DFT results

* cubic Ca₃O₄Sr in Pm3̄m: HSE lattice thermal conductivity κa at 300 K (Boltzmann transport, HSE06 hybrid functional) 10.50 W/(m K), κ_lat along the b axis at 300 K from the phonon Boltzmann equation in HSE06 10.50 W/(m K), c-axis κl at T = 300 K obtained by solving the BTE at the HSE06 level 10.50 W/(m K), HSE06 BTE mean free path Λ50 at 50% thermal conductivity accumulation at 300 K 57.5 nm, average lattice thermal conductivity without isotope scattering at 300 K from the Boltzmann transport equation using HSE06 10.57 W/(m K), relative contribution of four-phonon processes to the scattering of heat-carrying modes at 300 K, from the Boltzmann transport equation with HSE06 9.5 %
* trigonal BeCaO₂ in P3₁21: HSE lattice thermal conductivity κa at 300 K (Boltzmann transport, HSE06 hybrid functional) 8.55 W/(m K), κ_lat along the b axis at 300 K from the phonon Boltzmann equation in HSE06 8.55 W/(m K), c-axis κl at T = 300 K obtained by solving the BTE at the HSE06 level 10.16 W/(m K), HSE06 BTE mean free path Λ50 at 50% thermal conductivity accumulation at 300 K 45.6 nm, average lattice thermal conductivity without isotope scattering at 300 K from the Boltzmann transport equation using HSE06 9.16 W/(m K), relative contribution of four-phonon processes to the scattering of heat-carrying modes at 300 K, from the Boltzmann transport equation with HSE06 4.0 %
* RbAgPS3 in C2/m: HSE lattice thermal conductivity κa at 300 K (Boltzmann transport, HSE06 hybrid functional) 0.28 W/(m K), κ_lat along the b axis at 300 K from the phonon Boltzmann equation in HSE06 0.31 W/(m K), c-axis κl at T = 300 K obtained by solving the BTE at the HSE06 level 0.77 W/(m K), HSE06 BTE mean free path Λ50 at 50% thermal conductivity accumulation at 300 K 2.6 nm, average lattice thermal conductivity without isotope scattering at 300 K from the Boltzmann transport equation using HSE06 0.43 W/(m K), relative contribution of four-phonon processes to the scattering of heat-carrying modes at 300 K, from the Boltzmann transport equation with HSE06 28.9 %
* chalcopyrite InLiTe₂: HSE lattice thermal conductivity κa at 300 K (Boltzmann transport, HSE06 hybrid functional) 4.95 W/(m K), κ_lat along the b axis at 300 K from the phonon Boltzmann equation in HSE06 4.95 W/(m K), c-axis κl at T = 300 K obtained by solving the BTE at the HSE06 level 7.01 W/(m K), HSE06 BTE mean free path Λ50 at 50% thermal conductivity accumulation at 300 K 150.6 nm, average lattice thermal conductivity without isotope scattering at 300 K from the Boltzmann transport equation using HSE06 5.75 W/(m K), relative contribution of four-phonon processes to the scattering of heat-carrying modes at 300 K, from the Boltzmann transport equation with HSE06 22.1 %
* tetragonal GeSiSn₂ in I4̄2d: HSE lattice thermal conductivity κa at 300 K (Boltzmann transport, HSE06 hybrid functional) 62.94 W/(m K), κ_lat along the b axis at 300 K from the phonon Boltzmann equation in HSE06 62.94 W/(m K), c-axis κl at T = 300 K obtained by solving the BTE at the HSE06 level 59.80 W/(m K), HSE06 BTE mean free path Λ50 at 50% thermal conductivity accumulation at 300 K 2159.4 nm, average lattice thermal conductivity without isotope scattering at 300 K from the Boltzmann transport equation using HSE06 70.47 W/(m K), relative contribution of four-phonon processes to the scattering of heat-carrying modes at 300 K, from the Boltzmann transport equation with HSE06 19.5 %
* triclinic O₄SbY in P1̄: HSE lattice thermal conductivity κa at 300 K (Boltzmann transport, HSE06 hybrid functional) 6.04 W/(m K), κ_lat along the b axis at 300 K from the phonon Boltzmann equation in HSE06 5.87 W/(m K), c-axis κl at T = 300 K obtained by solving the BTE at the HSE06 level 4.37 W/(m K), HSE06 BTE mean free path Λ50 at 50% thermal conductivity accumulation at 300 K 34.5 nm, average lattice thermal conductivity without isotope scattering at 300 K from the Boltzmann transport equation using HSE06 5.49 W/(m K), relative contribution of four-phonon processes to the scattering of heat-carrying modes at 300 K, from the Boltzmann transport equation with HSE06 7.0 %
* monoclinic KO₆ScSi₂ in C2/c: HSE lattice thermal conductivity κa at 300 K (Boltzmann transport, HSE06 hybrid functional) 6.64 W/(m K), κ_lat along the b axis at 300 K from the phonon Boltzmann equation in HSE06 6.04 W/(m K), c-axis κl at T = 300 K obtained by solving the BTE at the HSE06 level 9.11 W/(m K), HSE06 BTE mean free path Λ50 at 50% thermal conductivity accumulation at 300 K 29.4 nm, average lattice thermal conductivity without isotope scattering at 300 K from the Boltzmann transport equation using HSE06 7.35 W/(m K), relative contribution of four-phonon processes to the scattering of heat-carrying modes at 300 K, from the Boltzmann transport equation with HSE06 7.0 %
* tetragonal Al₂BeN₄Si in I4̄2m: HSE lattice thermal conductivity κa at 300 K (Boltzmann transport, HSE06 hybrid functional) 107.74 W/(m K), κ_lat along the b axis at 300 K from the phonon Boltzmann equation in HSE06 107.74 W/(m K), c-axis κl at T = 300 K obtained by solving the BTE at the HSE06 level 126.75 W/(m K), HSE06 BTE mean free path Λ50 at 50% thermal conductivity accumulation at 300 K 135.3 nm, average lattice thermal conductivity without isotope scattering at 300 K from the Boltzmann transport equation using HSE06 115.27 W/(m K), relative contribution of four-phonon processes to the scattering of heat-carrying modes at 300 K, from the Boltzmann transport equation with HSE06 2.3 %
* monoclinic HgSe₃Zn₂ in Cc: HSE lattice thermal conductivity κa at 300 K (Boltzmann transport, HSE06 hybrid functional) 2.44 W/(m K), κ_lat along the b axis at 300 K from the phonon Boltzmann equation in HSE06 1.95 W/(m K), c-axis κl at T = 300 K obtained by solving the BTE at the HSE06 level 2.48 W/(m K), HSE06 BTE mean free path Λ50 at 50% thermal conductivity accumulation at 300 K 132.1 nm, average lattice thermal conductivity without isotope scattering at 300 K from the Boltzmann transport equation using HSE06 2.31 W/(m K), relative contribution of four-phonon processes to the scattering of heat-carrying modes at 300 K, from the Boltzmann transport equation with HSE06 18.6 %
* orthorhombic CaO₄Rh₂ in Pnma: HSE lattice thermal conductivity κa at 300 K (Boltzmann transport, HSE06 hybrid functional) 10.35 W/(m K), κ_lat along the b axis at 300 K from the phonon Boltzmann equation in HSE06 40.61 W/(m K), c-axis κl at T = 300 K obtained by solving the BTE at the HSE06 level 13.83 W/(m K), HSE06 BTE mean free path Λ50 at 50% thermal conductivity accumulation at 300 K 48.6 nm, average lattice thermal conductivity without isotope scattering at 300 K from the Boltzmann transport equation using HSE06 21.88 W/(m K), relative contribution of four-phonon processes to the scattering of heat-carrying modes at 300 K, from the Boltzmann transport equation with HSE06 10.0 %
* monoclinic Al₄CaO₇ in C2/c: HSE lattice thermal conductivity κa at 300 K (Boltzmann transport, HSE06 hybrid functional) 8.92 W/(m K), κ_lat along the b axis at 300 K from the phonon Boltzmann equation in HSE06 8.21 W/(m K), c-axis κl at T = 300 K obtained by solving the BTE at the HSE06 level 11.85 W/(m K), HSE06 BTE mean free path Λ50 at 50% thermal conductivity accumulation at 300 K 42.0 nm, average lattice thermal conductivity without isotope scattering at 300 K from the Boltzmann transport equation using HSE06 9.82 W/(m K), relative contribution of four-phonon processes to the scattering of heat-carrying modes at 300 K, from the Boltzmann transport equation with HSE06 6.5 %
* wolframite-type MgWO4 in P2/c: HSE lattice thermal conductivity κa at 300 K (Boltzmann transport, HSE06 hybrid functional) 6.07 W/(m K), κ_lat along the b axis at 300 K from the phonon Boltzmann equation in HSE06 4.48 W/(m K), c-axis κl at T = 300 K obtained by solving the BTE at the HSE06 level 8.91 W/(m K), HSE06 BTE mean free path Λ50 at 50% thermal conductivity accumulation at 300 K 24.3 nm, average lattice thermal conductivity without isotope scattering at 300 K from the Boltzmann transport equation using HSE06 6.55 W/(m K), relative contribution of four-phonon processes to the scattering of heat-carrying modes at 300 K, from the Boltzmann transport equation with HSE06 4.7 %
* tetragonal AgGa₅Se₈ in P4̄2m: HSE lattice thermal conductivity κa at 300 K (Boltzmann transport, HSE06 hybrid functional) 4.10 W/(m K), κ_lat along the b axis at 300 K from the phonon Boltzmann equation in HSE06 4.10 W/(m K), c-axis κl at T = 300 K obtained by solving the BTE at the HSE06 level 1.28 W/(m K), HSE06 BTE mean free path Λ50 at 50% thermal conductivity accumulation at 300 K 63.2 nm, average lattice thermal conductivity without isotope scattering at 300 K from the Boltzmann transport equation using HSE06 3.21 W/(m K), relative contribution of four-phonon processes to the scattering of heat-carrying modes at 300 K, from the Boltzmann transport equation with HSE06 15.4 %
* tetragonal AgInMg₂Te₄ in I4̄2m: HSE lattice thermal conductivity κa at 300 K (Boltzmann transport, HSE06 hybrid functional) 3.25 W/(m K), κ_lat along the b axis at 300 K from the phonon Boltzmann equation in HSE06 3.25 W/(m K), c-axis κl at T = 300 K obtained by solving the BTE at the HSE06 level 3.15 W/(m K), HSE06 BTE mean free path Λ50 at 50% thermal conductivity accumulation at 300 K 112.9 nm, average lattice thermal conductivity without isotope scattering at 300 K from the Boltzmann transport equation using HSE06 3.26 W/(m K), relative contribution of four-phonon processes to the scattering of heat-carrying modes at 300 K, from the Boltzmann transport equation with HSE06 26.4 %
* tetragonal O₄SiSn in I4̄: HSE lattice thermal conductivity κa at 300 K (Boltzmann transport, HSE06 hybrid functional) 2.92 W/(m K), κ_lat along the b axis at 300 K from the phonon Boltzmann equation in HSE06 2.92 W/(m K), c-axis κl at T = 300 K obtained by solving the BTE at the HSE06 level 2.04 W/(m K), HSE06 BTE mean free path Λ50 at 50% thermal conductivity accumulation at 300 K 7.7 nm, average lattice thermal conductivity without isotope scattering at 300 K from the Boltzmann transport equation using HSE06 2.64 W/(m K), relative contribution of four-phonon processes to the scattering of heat-carrying modes at 300 K, from the Boltzmann transport equation with HSE06 65.5 %
* cubic AuInZr in F4̄3m: HSE lattice thermal conductivity κa at 300 K (Boltzmann transport, HSE06 hybrid functional) 13.61 W/(m K), κ_lat along the b axis at 300 K from the phonon Boltzmann equation in HSE06 13.61 W/(m K), c-axis κl at T = 300 K obtained by solving the BTE at the HSE06 level 13.61 W/(m K), HSE06 BTE mean free path Λ50 at 50% thermal conductivity accumulation at 300 K 64.3 nm, average lattice thermal conductivity without isotope scattering at 300 K from the Boltzmann transport equation using HSE06 13.75 W/(m K), relative contribution of four-phonon processes to the scattering of heat-carrying modes at 300 K, from the Boltzmann transport equation with HSE06 5.6 %